Computed values

MoN in #194 | DFT (r2SCAN) (remark: without LO-TO splitting) | maximum zone-center phonon frequency (no LO-TO splitting): 601 1/cm
CdY₂Se₄ in #156, 1.5 GPa | DFT (LDA) (remark: without LO-TO splitting) | maximum zone-center phonon frequency (no LO-TO splitting): 331 1/cm
LaB₆ in #221, 6 GPa | DFT (LDA) (remark: without LO-TO splitting) | maximum zone-center phonon frequency (no LO-TO splitting): 1347 1/cm; vs lab value: LaB6 (Pm-3m) at ambient pressure: highest zone-centre phonon 1256 cm⁻¹ (single crystal, A1g mode, highest of the Raman-active modes, Raman scattering)
CdMgSe₂ in #160, in the unit cell of MgZnSe₂ | DFT (LDA) (remark: without LO-TO splitting) | maximum zone-center phonon frequency (no LO-TO splitting): 345 1/cm